Computed values

Crystal; System; Theory; Remark; Result
H at an interstitial site in a-Ga2O3; 180-atom model no. 4; DD-PBE0 + transition-state theory with r2SCAN prefactors; "a learned potential made the glass; the activation energy is too high, to judge by measurements"; log₁₀(D₀ / cm² s⁻¹) for charge state +1, 100–400 °C -1.7
H interstitial in 4:2:3 (In:Ga:Zn) amorphous In-Ga-Zn oxide; 168-atom model no. 4; r2SCAN + transition-state theory; "a learned potential made the glass; the activation energy is too high, to judge by measurements"; log₁₀(D₀ / cm² s⁻¹) for charge state +1, 100–400 °C -0.4
interstitial H in amorphous In-Ga-Zn oxide (In:Ga:Zn = 2:1:3); 162-atom sample no. 6; HISS + transition-state theory with r2SCAN prefactors; "a learned potential made the glass; the activation energy is too high, to judge by measurements"; log₁₀(D₀ / cm² s⁻¹) for charge state +1, 100–400 °C -1.2
oxygen vacancy in amorphous In–Zn–O (In:Zn = 2:1); 168-atom model no. 2; HISS + transition-state theory with r2SCAN prefactors; "a learned potential made the glass; not checked against measurements"; log₁₀(D₀ / cm² s⁻¹) for charge state +2, 100–400 °C 0.0
oxygen vacancy in amorphous In–Ga–Zn–O (In:Ga:Zn = 4:1:1); 174-atom model no. 5; DD-PBE0 + transition-state theory with r2SCAN prefactors; "a learned potential made the glass; not checked against measurements; a lower path may be missing"; log₁₀(D₀ / cm² s⁻¹) for charge state +2, 100–400 °C -0.7
interstitial H in amorphous In-Ga-O with an In/Ga atomic ratio of 2/1; 180-atom model no. 6; HSE06 + transition-state theory with r2SCAN prefactors; "a learned potential made the glass; the activation energy is too high, to judge by measurements"; log₁₀(D₀ / cm² s⁻¹) for charge state +1, 100–400 °C -0.7
oxygen vacancy in amorphous In–Zn–O (In:Zn = 1:1); 162-atom model no. 4; HSE06 + transition-state theory with r2SCAN prefactors; "a learned potential made the glass; not checked against measurements"; log₁₀(D₀ / cm² s⁻¹) for charge state +2, 100–400 °C -1.8